Task: estimate the PBEsol ΔSCF on r2SCAN+rVV10 geometries result for a surface Hf atom (bonded to 6 O, and to N of the adsorbate; 3.2 Å below the adsorbate-free surface's top heavy atom) beside intact adsorbed SiH3(NMe2) on amorphous HfO₂ surface with OH at an areal density of 6.7 nm⁻² (adsorbate coverage of 0.84 per nm²) (remark: its lab check passed, but had no case like this; one small patch, and a learned potential made the glass; its calibration, in a metal, may not carry over; less sure for a transition metal in a compound).
Answer: core-level Hf 4f7/2 binding energy (from the vacuum level of the adsorbate-free surface, calibrated to one measured line) 20.40 eV